Simulation summary

## goethite (HFeO2) (Pnma), +2% biaxial strain in the (010) plane
DFT-PBE results
net magnetic moment: 0.00 μB per atom

## VCl3, sheet
revTPSS results
remark: not the ground state
net magnetic moment: 0.00 μB per atom

## ordered Ba0.5Ca0.5RuO3 (I-42m, no. 121), cell parameters taken from SrCaRu2O6
DFT-PBEsol results
net magnetic moment: 0.30 μB per atom

## Hf2ZrCrC4 (C2/m)
vdW-DF-C09 results
net magnetic moment: 0.20 μB per atom